{"compound": "fourth transition state in the aqueous cleavage of the Si-N bond of Si(NHSiH3)(NH2)2-NH2 (a cluster model of silicon nitride) by water", "system": "3 further explicit waters, in pure water, associative path; at this point: Si-N breaks", "method": "ωB97M-V/SMD//B3LYP-D4", "Si-N Wiberg bond order (bond to the leaving group)": 0.13, "IAO-derived charge of the silicon center [e]": 1.76, "IAO charge q(N) of the leaving atom [e]": -0.83}
{"compound": "first transition state in the aqueous cleavage of the Si-N bond of Si(OSiH3)(NH2)2-NHSiH3 (a cluster model of silicon oxynitride) by HF2⁻", "system": "3 further explicit waters, etchant at 1 mol/L, associative path; at this point: Si-F forms", "method": "ωB97M-V/SMD//B3LYP-D4", "Si-N Wiberg bond order (bond to the leaving group)": 0.82, "IAO-derived charge of the silicon center [e]": 1.82, "IAO charge q(N) of the leaving atom [e]": -1.19, "Wiberg index for the partially formed Si-F bond": 0.10}
{"compound": "third transition state in the aqueous cleavage of the Si-N bond of Si(NH2)3-NHSi(NH2)3 (a cluster model of silicon nitride) by F⁻", "system": "3 further explicit waters, etchant at 1 mol/L, associative path; at this point: Si-N breaks", "method": "ωB97M-V/SMD//B3LYP-D4", "Si-N Wiberg bond order (bond to the leaving group)": 0.11, "IAO-derived charge of the silicon center [e]": 1.83, "IAO charge q(N) of the leaving atom [e]": -1.03}
{"compound": "the first intermediate in the aqueous cleavage of the Si-N bond of Si(SiH3)(NH2)2-NHSiH3 (a cluster model of silicon-rich nitride) by acid hydrolysis with H3O⁺", "system": "3 further explicit waters, etchant at 1 mol/L, associative path; at this point: adduct", "method": "ωB97M-V/SMD//B3LYP-D4", "Si-N Wiberg bond order (bond to the leaving group)": 0.79, "IAO-derived charge of the silicon center [e]": 1.35, "IAO charge q(N) of the leaving atom [e]": -1.17, "Wiberg bond order of the new Si–O bond": 0.40}
{"compound": "first intermediate in the aqueous cleavage of the Si-N bond of Si(NH2)3-NHSiH3 (a cluster model of silicon nitride) by HO2⁻ (keeping its O-O bond)", "system": "3 further explicit waters, etchant at 1 mol/L, associative path; at this point: adduct", "method": "ωB97M-V/SMD//B3LYP-D4", "Si-N Wiberg bond order (bond to the leaving group)": 0.73, "IAO-derived charge of the silicon center [e]": 1.68, "IAO charge q(N) of the leaving atom [e]": -1.17, "Wiberg bond order of the new Si–O bond": 0.40}
{"compound": "third transition state in the aqueous cleavage of the Si-N bond of Si(NHSiH3)(NH2)2-NH2 (a cluster model of silicon nitride) by water", "system": "3 further explicit waters, in pure water, associative path; at this point: H transfer", "method": "ωB97M-V/SMD//B3LYP-D4", "Si-N Wiberg bond order (bond to the leaving group)": 0.38, "IAO-derived charge of the silicon center [e]": 1.73, "IAO charge q(N) of the leaving atom [e]": -0.76}
{"compound": "the sixth transition state in the aqueous cleavage of the Si-N bond of Si(NH2)F2-NHSiH3 (a cluster model of silicon nitride) by water", "system": "3 further explicit waters, in pure water, associative path; at this point: Si-N breaks", "method": "ωB97M-V/SMD//B3LYP-D4", "Si-N Wiberg bond order (bond to the leaving group)": 0.10, "IAO-derived charge of the silicon center [e]": 1.93, "IAO charge q(N) of the leaving atom [e]": -1.00}
{"compound": "second transition state in the aqueous cleavage of the Si-N bond of Si(OH)3-NHSiH3 (a cluster model of silicon nitride) by acid hydrolysis with H3O⁺", "system": "3 further explicit waters, etchant at 1 mol/L, associative path; at this point: H transfer", "method": "ωB97M-V/SMD//B3LYP-D4", "Si-N Wiberg bond order (bond to the leaving group)": 0.43, "IAO-derived charge of the silicon center [e]": 1.86, "IAO charge q(N) of the leaving atom [e]": -0.93}
{"compound": "the second intermediate in the aqueous cleavage of the Si-N bond of Si(NH2)2F-NHSiH3 (a cluster model of silicon nitride) by water", "system": "1 further explicit water, in pure water, associative path; at this point: adduct", "method": "ωB97M-V/SMD//B3LYP-D4", "Si-N Wiberg bond order (bond to the leaving group)": 0.46, "IAO-derived charge of the silicon center [e]": 1.82, "IAO charge q(N) of the leaving atom [e]": -0.96, "Wiberg bond order of the new Si–O bond": 0.80}
{"compound": "third intermediate in the aqueous cleavage of the Si-N bond of Si(NH2)2F-NHSiH3 (a cluster model of silicon nitride) by HF with H3PO4", "system": "3 further explicit waters, etchant at 1 mol/L, its parts already together, associative path; at this point: adduct", "method": "ωB97M-V/SMD//B3LYP-D4", "Si-N Wiberg bond order (bond to the leaving group)": 0.64, "IAO-derived charge of the silicon center [e]": 1.85, "IAO charge q(N) of the leaving atom [e]": -1.17, "Wiberg bond order of the new Si–O bond": 0.43}
{"compound": "fifth intermediate in the aqueous cleavage of the Si-N bond of Si(NH2)2F-NHSiH3 (a cluster model of silicon nitride) by HF2⁻", "system": "2 further explicit waters, etchant at 1 mol/L, associative path; at this point: adduct", "method": "ωB97M-V/SMD//B3LYP-D4", "Si-N Wiberg bond order (bond to the leaving group)": 0.36, "IAO-derived charge of the silicon center [e]": 1.85, "IAO charge q(N) of the leaving atom [e]": -0.93}
{"compound": "first intermediate in the aqueous cleavage of the Si-N bond of Si(NHSiH3)(NH2)2-NH2 (a cluster model of silicon nitride) by water", "system": "3 further explicit waters, in pure water, associative path; at this point: adduct", "method": "ωB97M-V/SMD//B3LYP-D4", "Si-N Wiberg bond order (bond to the leaving group)": 0.73, "IAO-derived charge of the silicon center [e]": 1.72, "IAO charge q(N) of the leaving atom [e]": -1.00, "Wiberg bond order of the new Si–O bond": 0.56}
{"compound": "the second transition state in the aqueous cleavage of the Si-N bond of Si(NH2)2(OH)-NH2 (a cluster model of silicon nitride) by HF with H3O⁺", "system": "3 further explicit waters, etchant at 1 mol/L, its parts already together, associative path; at this point: Si-N breaks", "method": "ωB97M-V/SMD//B3LYP-D4", "Si-N Wiberg bond order (bond to the leaving group)": 0.08, "IAO-derived charge of the silicon center [e]": 1.93, "IAO charge q(N) of the leaving atom [e]": -0.86}
{"compound": "TS2 for Si–N cleavage in Si(NH2)3-NHBH2 (SiBN cluster model) by F⁻ in water", "system": "3 further explicit waters, etchant at 1 mol/L, associative path; at this point: Si-N breaks and H transfer", "method": "ωB97M-V/SMD//B3LYP-D4", "Si-N Wiberg bond order (bond to the leaving group)": 0.30, "IAO-derived charge of the silicon center [e]": 1.77, "IAO charge q(N) of the leaving atom [e]": -0.87}
{"compound": "second intermediate in the aqueous cleavage of the Si-N bond of Si(NHSiH3)3-NH2 (a cluster model of silicon nitride) by HF with H3O⁺", "system": "3 further explicit waters, etchant at 1 mol/L, its parts already together, associative path; at this point: adduct", "method": "ωB97M-V/SMD//B3LYP-D4", "Si-N Wiberg bond order (bond to the leaving group)": 0.46, "IAO-derived charge of the silicon center [e]": 1.76, "IAO charge q(N) of the leaving atom [e]": -0.77, "Wiberg bond order of the new Si–F bond": 0.45}
{"compound": "the second intermediate in the aqueous cleavage of the Si-N bond of Si(OH)2F-NHSiH3 (a cluster model of silicon nitride) by water (helped by H3PO4)", "system": "3 further explicit waters, etchant at 1 mol/L, associative path; at this point: adduct", "method": "ωB97M-V/SMD//B3LYP-D4", "Si-N Wiberg bond order (bond to the leaving group)": 0.54, "IAO-derived charge of the silicon center [e]": 1.91, "IAO charge q(N) of the leaving atom [e]": -0.98}
{"compound": "first transition state in the aqueous cleavage of the Si-N bond of SiF3-N(SiH3)2 (a cluster model of silicon nitride) by HF2⁻ with NH4⁺", "system": "3 further explicit waters, etchant at 1 mol/L, its parts already together, associative path; at this point: Si-F forms", "method": "ωB97M-V/SMD//B3LYP-D4", "Si-N Wiberg bond order (bond to the leaving group)": 0.81, "IAO-derived charge of the silicon center [e]": 2.03, "IAO charge q(N) of the leaving atom [e]": -1.35, "Wiberg index for the partially formed Si-F bond": 0.13}
{"compound": "first transition state for cleavage of the Si-N bond in the silicon nitride cluster model Si(NH2)2F-NH2 by aqueous HF2⁻", "system": "3 further explicit waters, etchant at 1 mol/L, associative path; at this point: Si-F forms", "method": "ωB97M-V/SMD//B3LYP-D4", "Si-N Wiberg bond order (bond to the leaving group)": 0.88, "IAO-derived charge of the silicon center [e]": 1.88, "IAO charge q(N) of the leaving atom [e]": -1.05, "Wiberg index for the partially formed Si-F bond": 0.07}
{"compound": "the first transition state in the aqueous cleavage of the Si-N bond of Si(OH)2F-NHSiH3 (a cluster model of silicon nitride) by acid hydrolysis with H3O⁺", "system": "3 further explicit waters, etchant at 1 mol/L, associative path; at this point: Si-O forms", "method": "ωB97M-V/SMD//B3LYP-D4", "Si-N Wiberg bond order (bond to the leaving group)": 0.52, "IAO-derived charge of the silicon center [e]": 1.94, "IAO charge q(N) of the leaving atom [e]": -0.94, "Wiberg index for the partially formed Si-O bond": 0.20}
{"compound": "the fourth intermediate in the aqueous cleavage of the Si-N bond of SiF3-N(SiH3)2 (a cluster model of silicon nitride) by HCl", "system": "3 further explicit waters, etchant at 1 mol/L, its parts already together, associative path; at this point: adduct", "method": "ωB97M-V/SMD//B3LYP-D4", "Si-N Wiberg bond order (bond to the leaving group)": 0.41, "IAO-derived charge of the silicon center [e]": 1.82, "IAO charge q(N) of the leaving atom [e]": -1.09}
{"compound": "fourth intermediate in the aqueous cleavage of the Si-N bond of SiF3-N(SiH3)2 (a cluster model of silicon nitride) by H2PO4⁻", "system": "3 further explicit waters, etchant at 1 mol/L, associative path; at this point: adduct", "method": "ωB97M-V/SMD//B3LYP-D4", "Si-N Wiberg bond order (bond to the leaving group)": 0.44, "IAO-derived charge of the silicon center [e]": 1.92, "IAO charge q(N) of the leaving atom [e]": -1.10}
{"compound": "first transition state in the aqueous cleavage of the Si-N bond of Si(OH)3-NH2 (a cluster model of silicon nitride) by HF with HCl", "system": "3 further explicit waters, etchant at 1 mol/L, its parts already together, associative path; at this point: Si-F forms and H transfer", "method": "ωB97M-V/SMD//B3LYP-D4", "Si-N Wiberg bond order (bond to the leaving group)": 0.50, "IAO-derived charge of the silicon center [e]": 1.91, "IAO charge q(N) of the leaving atom [e]": -0.78, "Wiberg index for the partially formed Si-F bond": 0.17}
{"compound": "seventh transition state in the aqueous cleavage of the Si-N bond of Si(NH2)2(OH)-NHSiH3 (a cluster model of silicon nitride) by acetic acid", "system": "3 further explicit waters, etchant at 1 mol/L, associative path; at this point: Si-N breaks", "method": "ωB97M-V/SMD//B3LYP-D4", "Si-N Wiberg bond order (bond to the leaving group)": 0.18, "IAO-derived charge of the silicon center [e]": 1.78, "IAO charge q(N) of the leaving atom [e]": -0.97}
{"compound": "second transition state in the aqueous cleavage of the Si-N bond of SiF3-NHSiH3 (a cluster model of silicon nitride) by water (helped by F⁻)", "system": "3 further explicit waters, etchant at 1 mol/L, associative path; at this point: Si-O forms", "method": "ωB97M-V/SMD//B3LYP-D4", "Si-N Wiberg bond order (bond to the leaving group)": 0.73, "IAO-derived charge of the silicon center [e]": 1.97, "IAO charge q(N) of the leaving atom [e]": -1.20, "Wiberg index for the partially formed Si-O bond": 0.12}
{"compound": "second intermediate in the aqueous cleavage of the Si-N bond of Si(NH2)3-N(CH3)2 (a cluster model of SiCN) by water (helped by H3PO4)", "system": "3 further explicit waters, etchant at 1 mol/L, associative path; at this point: adduct", "method": "ωB97M-V/SMD//B3LYP-D4", "Si-N Wiberg bond order (bond to the leaving group)": 0.46, "IAO-derived charge of the silicon center [e]": 1.74, "IAO charge q(N) of the leaving atom [e]": -0.47, "Wiberg bond order of the new Si–O bond": 0.71}
{"compound": "the first transition state in the aqueous cleavage of the Si-N bond of Si(NH2)2F-NHSiH3 (a cluster model of silicon nitride) by HF2⁻ with NH4⁺", "system": "3 further explicit waters, etchant at 1 mol/L, its parts already together, associative path; at this point: Si-F forms", "method": "ωB97M-V/SMD//B3LYP-D4", "Si-N Wiberg bond order (bond to the leaving group)": 0.84, "IAO-derived charge of the silicon center [e]": 1.90, "IAO charge q(N) of the leaving atom [e]": -1.20, "Wiberg index for the partially formed Si-F bond": 0.05}
{"compound": "fifth intermediate in the aqueous cleavage of the Si-N bond of Si(NH2)F2-NHSiH3 (a cluster model of silicon nitride) by F⁻", "system": "3 further explicit waters, etchant at 1 mol/L, associative path; at this point: adduct", "method": "ωB97M-V/SMD//B3LYP-D4", "Si-N Wiberg bond order (bond to the leaving group)": 0.46, "IAO-derived charge of the silicon center [e]": 1.91, "IAO charge q(N) of the leaving atom [e]": -0.97, "Wiberg bond order of the new Si–O bond": 0.59}
{"compound": "first-formed intermediate en route to Si-N bond rupture when H2SO4 attacks Si(NH2)2(OH)-NHSiH3 (a cluster representing silicon nitride) in water", "system": "3 further explicit waters, etchant at 1 mol/L, its parts already together, associative path; at this point: adduct", "method": "ωB97M-V/SMD//B3LYP-D4", "Si-N Wiberg bond order (bond to the leaving group)": 0.82, "IAO-derived charge of the silicon center [e]": 1.79, "IAO charge q(N) of the leaving atom [e]": -1.18}
{"compound": "the fifth transition state in the aqueous cleavage of the Si-N bond of Si(NHSiH3)2F-NHSiH3 (a cluster model of silicon nitride) by HF with HCl", "system": "3 further explicit waters, etchant at 1 mol/L, its parts already together, associative path; at this point: 2 H transfers", "method": "ωB97M-V/SMD//B3LYP-D4", "Si-N Wiberg bond order (bond to the leaving group)": 0.44, "IAO-derived charge of the silicon center [e]": 1.81, "IAO charge q(N) of the leaving atom [e]": -0.91}
{"compound": "fifth intermediate in the aqueous cleavage of the Si-N bond of Si(NH2)2(OH)-N(SiH3)2 (a cluster model of silicon nitride) by HF", "system": "3 further explicit waters, etchant at 1 mol/L, associative path; at this point: adduct", "method": "ωB97M-V/SMD//B3LYP-D4", "Si-N Wiberg bond order (bond to the leaving group)": 0.36, "IAO-derived charge of the silicon center [e]": 1.79, "IAO charge q(N) of the leaving atom [e]": -1.08, "Wiberg bond order of the new Si–F bond": 0.47}
{"compound": "first transition state in the aqueous cleavage of the Si-N bond of Si(OH)3-NH2 (a cluster model of silicon nitride) by acid hydrolysis with H3O⁺", "system": "1 further explicit water, etchant at 1 mol/L, associative path; at this point: Si-O forms", "method": "ωB97M-V/SMD//B3LYP-D4", "Si-N Wiberg bond order (bond to the leaving group)": 0.51, "IAO-derived charge of the silicon center [e]": 1.90, "IAO charge q(N) of the leaving atom [e]": -0.78, "Wiberg index for the partially formed Si-O bond": 0.21}
{"compound": "the second transition state in the aqueous cleavage of the Si-N bond of Si(OH)3-NHSiH3 (a cluster model of silicon nitride) by HF with H3O⁺", "system": "3 further explicit waters, etchant at 1 mol/L, its parts already together, associative path; at this point: Si-N breaks", "method": "ωB97M-V/SMD//B3LYP-D4", "Si-N Wiberg bond order (bond to the leaving group)": 0.21, "IAO-derived charge of the silicon center [e]": 1.95, "IAO charge q(N) of the leaving atom [e]": -0.97}